Computed values

Formula & Space group & Method & Result \\
\hline
Ag1 Au6 Cr1 & P4/mmm, no. 123 & r2SCAN meta-GGA & unscreened Drude plasma frequency ħω_p 5.89 eV; smallest eigenvalue of the unscreened plasma frequency tensor 5.65 eV; localised surface plasmon Q factor (−ε$_1$/ε$_2$) for 633 nm light 1.3; absorptance averaged over the solar spectrum in the opaque limit 27 %; luminous transmittance of a 10 nm thick film 39 %; hyperbolic window width 0.00 eV \\
CaHgPb & P63/mmc & r2SCAN meta-GGA & unscreened Drude plasma frequency ħω_p 4.01 eV; smallest eigenvalue of the unscreened plasma frequency tensor 3.30 eV; lowest plasmon energy 10.50 eV; localised surface plasmon Q factor (−ε$_1$/ε$_2$) for 633 nm light 0.33; absorptance averaged over the solar spectrum in the opaque limit 35 %; luminous transmittance of a 10 nm thick film 21 % \\
Ba2 Bi4 Sn3 & P$\bar{1}$, no. 2 & r2SCAN+rVV10 & unscreened Drude plasma frequency ħω_p 3.44 eV; smallest eigenvalue of the unscreened plasma frequency tensor 2.51 eV; lowest plasmon energy 11.27 eV; absorptance averaged over the solar spectrum in the opaque limit 44 %; luminous transmittance of a 10 nm thick film 28 %; hyperbolic window width 0.00 eV \\
Ag1 B1 Pt2 & Cmcm, no. 63 & r2SCAN meta-GGA & unscreened Drude plasma frequency ħω_p 5.54 eV; smallest eigenvalue of the unscreened plasma frequency tensor 3.89 eV; lowest plasmon energy 20.20 eV; localised surface plasmon Q factor (−ε$_1$/ε$_2$) for 633 nm light 0.06; absorptance averaged over the solar spectrum in the opaque limit 39 %; luminous transmittance of a 10 nm thick film 22 % \\
Sc2 Sn1 Y1 & P4/mmm, no. 123 & r2SCAN meta-GGA & unscreened Drude plasma frequency ħω_p 3.13 eV; smallest eigenvalue of the unscreened plasma frequency tensor 2.93 eV; lowest plasmon energy 13.76 eV; absorptance averaged over the solar spectrum in the opaque limit 50 %; luminous transmittance of a 10 nm thick film 31 %; hyperbolic window width 0.00 eV \\
Ag1 Rh1 Zn6 & Pmm2, no. 25 & r2SCAN meta-GGA & unscreened Drude plasma frequency ħω_p 6.30 eV; smallest eigenvalue of the unscreened plasma frequency tensor 5.04 eV; lowest plasmon energy 13.07 eV; localised surface plasmon Q factor (−ε$_1$/ε$_2$) for 633 nm light 0.42; absorptance averaged over the solar spectrum in the opaque limit 33 %; luminous transmittance of a 10 nm thick film 28 % \\
Pd1 Pt1 Zn6 & P4/mmm, no. 123 & r2SCAN meta-GGA & unscreened Drude plasma frequency ħω_p 8.15 eV; smallest eigenvalue of the unscreened plasma frequency tensor 8.06 eV; lowest plasmon energy 14.28 eV; localised surface plasmon Q factor (−ε$_1$/ε$_2$) for 633 nm light 1.5; absorptance averaged over the solar spectrum in the opaque limit 22 %; luminous transmittance of a 10 nm thick film 39 % \\
Sr3Ge2Si2 & C2/m & r2SCAN meta-GGA & unscreened Drude plasma frequency ħω_p 2.52 eV; smallest eigenvalue of the unscreened plasma frequency tensor 1.58 eV; lowest plasmon energy 12.53 eV; absorptance averaged over the solar spectrum in the opaque limit 56 %; luminous transmittance of a 10 nm thick film 35 %; hyperbolic window width 0.00 eV \\
Ca2 Pd4 Sc1 Sn3 & P$\bar{4}$m2, no. 115 & r2SCAN meta-GGA & unscreened Drude plasma frequency ħω_p 3.62 eV; smallest eigenvalue of the unscreened plasma frequency tensor 2.35 eV; lowest plasmon energy 12.03 eV; localised surface plasmon Q factor (−ε$_1$/ε$_2$) for 633 nm light 0.49; absorptance averaged over the solar spectrum in the opaque limit 40 %; luminous transmittance of a 10 nm thick film 43 % \\
Rh2 Sn1 Zn1 & P4/mmm, no. 123 & r2SCAN meta-GGA & unscreened Drude plasma frequency ħω_p 4.86 eV; smallest eigenvalue of the unscreened plasma frequency tensor 4.23 eV; lowest plasmon energy 17.99 eV; absorptance averaged over the solar spectrum in the opaque limit 45 %; luminous transmittance of a 10 nm thick film 30 %; hyperbolic window width 0.00 eV \\
La2RhPdGe4 & Amm2 & r2SCAN meta-GGA & unscreened Drude plasma frequency ħω_p 4.44 eV; smallest eigenvalue of the unscreened plasma frequency tensor 2.47 eV; lowest plasmon energy 13.09 eV; absorptance averaged over the solar spectrum in the opaque limit 45 %; luminous transmittance of a 10 nm thick film 31 %; hyperbolic window width 0.00 eV \\
Ba5 In4 Mg1 & P4/mmm, no. 123 & r2SCAN meta-GGA & unscreened Drude plasma frequency ħω_p 3.51 eV; smallest eigenvalue of the unscreened plasma frequency tensor 2.38 eV; lowest plasmon energy 8.98 eV; localised surface plasmon Q factor (−ε$_1$/ε$_2$) for 633 nm light 0.61; absorptance averaged over the solar spectrum in the opaque limit 38 %; luminous transmittance of a 10 nm thick film 36 % \\
B6 V2 W1 & P6/mmm, no. 191 & r2SCAN meta-GGA & unscreened Drude plasma frequency ħω_p 6.43 eV; smallest eigenvalue of the unscreened plasma frequency tensor 5.99 eV; localised surface plasmon Q factor (−ε$_1$/ε$_2$) for 633 nm light 0.81; absorptance averaged over the solar spectrum in the opaque limit 30 %; luminous transmittance of a 10 nm thick film 26 %; hyperbolic window width 0.00 eV \\
Ni1 Pt2 Sn1 & P4/mmm, no. 123 & r2SCAN meta-GGA & unscreened Drude plasma frequency ħω_p 2.05 eV; smallest eigenvalue of the unscreened plasma frequency tensor 1.82 eV; lowest plasmon energy 14.45 eV; localised surface plasmon Q factor (−ε$_1$/ε$_2$) for 633 nm light 0.10; absorptance averaged over the solar spectrum in the opaque limit 38 %; luminous transmittance of a 10 nm thick film 14 % \\
As3 Ba1 Hf1 Zn1 & P2$_1$/m, no. 11 & r2SCAN+rVV10 & unscreened Drude plasma frequency ħω_p 2.46 eV; smallest eigenvalue of the unscreened plasma frequency tensor 1.48 eV; lowest plasmon energy 12.88 eV; absorptance averaged over the solar spectrum in the opaque limit 61 %; luminous transmittance of a 10 nm thick film 47 %; hyperbolic window width 0.00 eV \\
Cu5InGe & P4/mmm & r2SCAN meta-GGA & unscreened Drude plasma frequency ħω_p 7.84 eV; smallest eigenvalue of the unscreened plasma frequency tensor 7.23 eV; lowest plasmon energy 14.11 eV; localised surface plasmon Q factor (−ε$_1$/ε$_2$) for 633 nm light 1.2; absorptance averaged over the solar spectrum in the opaque limit 26 %; luminous transmittance of a 10 nm thick film 39 % \\
C15 YFe$_2$ & - & r2SCAN meta-GGA & unscreened Drude plasma frequency ħω_p 3.36 eV; lowest plasmon energy 8.48 eV; localised surface plasmon Q factor (−ε$_1$/ε$_2$) for 633 nm light 0.17; absorptance averaged over the solar spectrum in the opaque limit 42 %; luminous transmittance of a 10 nm thick film 22 %; absorptive part ε$_2$ of the interband dielectric function averaged from 800 to 2500 nm 34 \\
Ge2 La4 N1 & Cmce, no. 64 & r2SCAN meta-GGA & unscreened Drude plasma frequency ħω_p 2.24 eV; smallest eigenvalue of the unscreened plasma frequency tensor 2.06 eV; lowest plasmon energy 12.30 eV; absorptance averaged over the solar spectrum in the opaque limit 57 %; luminous transmittance of a 10 nm thick film 31 %; hyperbolic window width 0.00 eV \\
La1 Rh1 Sn5 & P4/mmm, no. 123 & r2SCAN meta-GGA & unscreened Drude plasma frequency ħω_p 4.21 eV; smallest eigenvalue of the unscreened plasma frequency tensor 3.70 eV; lowest plasmon energy 14.19 eV; localised surface plasmon Q factor (−ε$_1$/ε$_2$) for 633 nm light 0.13; absorptance averaged over the solar spectrum in the opaque limit 34 %; luminous transmittance of a 10 nm thick film 15 % \\
Ca2 Ge2 Ni3 & Pmma, no. 51 & r2SCAN meta-GGA & unscreened Drude plasma frequency ħω_p 2.92 eV; smallest eigenvalue of the unscreened plasma frequency tensor 1.19 eV; lowest plasmon energy 14.01 eV; localised surface plasmon Q factor (−ε$_1$/ε$_2$) for 633 nm light 0.28; absorptance averaged over the solar spectrum in the opaque limit 43 %; luminous transmittance of a 10 nm thick film 33 % \\
Y2Mg2Cu15 & R-3m & r2SCAN meta-GGA & unscreened Drude plasma frequency ħω_p 5.00 eV; smallest eigenvalue of the unscreened plasma frequency tensor 4.93 eV; lowest plasmon energy 12.05 eV; localised surface plasmon Q factor (−ε$_1$/ε$_2$) for 633 nm light 1.0; absorptance averaged over the solar spectrum in the opaque limit 24 %; luminous transmittance of a 10 nm thick film 36 % \\
Au2SiBi & R-3m & r2SCAN meta-GGA & unscreened Drude plasma frequency ħω_p 8.21 eV; smallest eigenvalue of the unscreened plasma frequency tensor 7.77 eV; lowest plasmon energy 10.04 eV; localised surface plasmon Q factor (−ε$_1$/ε$_2$) for 633 nm light 0.92; absorptance averaged over the solar spectrum in the opaque limit 21 %; luminous transmittance of a 10 nm thick film 14 % \\
Al3 Cu1 Hf3 Rh2 & P$\bar{6}$2m, no. 189 & r2SCAN meta-GGA & unscreened Drude plasma frequency ħω_p 3.46 eV; smallest eigenvalue of the unscreened plasma frequency tensor 1.71 eV; lowest plasmon energy 16.99 eV; absorptance averaged over the solar spectrum in the opaque limit 41 %; luminous transmittance of a 10 nm thick film 19 %; hyperbolic window width 0.39 eV \\
Sc2RhIr & P4/mmm & r2SCAN meta-GGA & unscreened Drude plasma frequency ħω_p 4.19 eV; lowest plasmon energy 11.35 eV; localised surface plasmon Q factor (−ε$_1$/ε$_2$) for 633 nm light 0.73; absorptance averaged over the solar spectrum in the opaque limit 39 %; luminous transmittance of a 10 nm thick film 44 %; hyperbolic window width 0.00 eV \\